First-principles data

According to GGA-PBEsol, the Sn_W defect (site 1 of 2) in monoclinic ordered W0.25Mo0.75N (space group Cm) (1 in 4) has a substitution energy of 4.27 eV.

At the vdW-DF-cx level, the Sb_Te defect (site 2 of 3) in trigonal ordered GaTe0.75Se0.25 (space group P3m1) (1 in 12) (remark: doubtful: it includes the strain energy of another functional's geometry) shows a substitution energy of 1.06 eV.

According to GGA-PBE, Cd substituting for Sc (site 1 of 2) in Sc2In3GaN6 (space group P4mm) (1 in 8) has a substitution energy of 5.69 eV.

At the PET-OMAD-S (machine-learned potential) level, the Pb_In defect in L12 InAg3 (1 in 8) shows a substitution energy of 0.65 eV.